First-principles data

Calculations on the (100) face of Cs2UO4 (I4/mmm, #139) (film 8.7 angstroms in thickness) with GGA-PBEsol yield an electron affinity of 2.15 eV.